Simulation summary

According to hybrid DFT (HSE06), Ba2MgP2 (space group Ibam) has a calculated electronic band gap of 1.26 eV.
At the r²SCAN+rVV10 level, Tl$_3$TeO$_3$F (space group R3, no. 146) shows a calculated electronic band gap of 2.65 eV.